Computed values

r²SCAN with spin–orbit coupling gives Ba11InSb9 (Iba2) a valence-band spin splitting of 0.00 meV, a spin-splitting coefficient αVB of 0.14 eV Å, a CB spin splitting of 14 meV and a spin-splitting strength α in the conduction band of 0.09 eV Å.
DFT-r2SCAN predicts that La2PtZn3Ge4 (P-4m2) has a La 5d PDOS at EF (states/eV/La atom) of 0.40, a La 4f PDOS at EF (states/eV/La atom) of 0.10, a Pt 5d PDOS at EF (states/eV/Pt atom) of 0.27, a Zn 3d PDOS at EF (states/eV/Zn atom) of 0.015, a Ge 4s PDOS at EF (states/eV/Ge atom) of 0.044 and a Ge 4p PDOS at EF (states/eV/Ge atom) of 0.33.
DFT-r2SCAN predicts that Sc5In2Bi (I4/mcm) has a mean Bader charge on scandium atoms of 1.25 e, a mean Bader charge on indium atoms of -1.99 e and a mean Bader charge on bismuth atoms of -1.97 e.
DFT-r2SCAN gives TiAs2 (I4/mcm) an avg. Bader vol. (Ti) of 10.2 Å3 and an avg. Bader vol. (As) of 21.0 Å3.